Calculated properties

MACE-MPA-0 (machine-learned potential) gives tetragonal NaAgCaSnS$_4$ (No. 82) a bulk elastic modulus of 35 GPa.

PET-OMat-S (machine-learned potential) gives monoclinic Sr$_4$ZnCdAs$_4$ (No. 8) a bulk elastic modulus of 40 GPa.

PBEsol gives rhombohedral La$_2$CoGa (No. 160) a bulk elastic modulus of 37 GPa.

PBEsol gives trigonal CsLiGeF$_6$ (No. 149) a bulk elastic modulus of 26 GPa.

PBEsol gives rhombohedral Sr$_3$CdIn$_6$O$_{12}$Te (No. 160) a bulk elastic modulus of 45 GPa.

HSE06 gives tetragonal ZrTiZnGa (No. 119) a bulk elastic modulus of 114 GPa.

SevenNet-0+D3(BJ) (machine-learned potential) gives tetragonal KAlSnO$_4$ (No. 82) a bulk elastic modulus of 37 GPa.

PET-OMat-S (machine-learned potential) gives cubic NiSiGe (No. 216) a bulk elastic modulus of 131 GPa.

HSE12 predicts that cubic Mn$_2$FeGa (No. 216) (remark: doubtful) has a bulk elastic modulus of 84 GPa.

HSE06 gives orthorhombic Y$_2$Rh$_2$In (No. 71) a bulk elastic modulus of 107 GPa.

PBEsol predicts that orthorhombic Cu$_6$SnMoSe$_4$S$_4$ (No. 44) has a bulk elastic modulus of 61 GPa.

PBEsol gives monoclinic Ca$_2$Al$_3$InO$_8$ (No. 6) a bulk elastic modulus of 146 GPa.

MACE-MPA-0 (machine-learned potential) predicts that LaNi3Si (P4mm) has a bulk elastic modulus of 102 GPa.

PET-OMat-S (machine-learned potential) gives TiV (P21/m) a bulk elastic modulus of 126 GPa.

PET-OMAD-S (machine-learned potential) predicts that orthorhombic WTi$_3$C$_4$ (No. 38) has a bulk elastic modulus of 182 GPa.

r2SCAN+rVV10 predicts that trigonal Ti$_3$S$_2$Te$_4$ (No. 156) has a bulk elastic modulus of 32 GPa.